Within LDA, monoclinic Sc3RuCoAl2Ga2 [Pm] (remark: doubtful: it includes the strain energy of another functional's geometry) is found to have an energy of mixing from Sc3RuCoGa4 and Sc3RuCoAl4 in the P-6 structure of -24.44 meV/atom.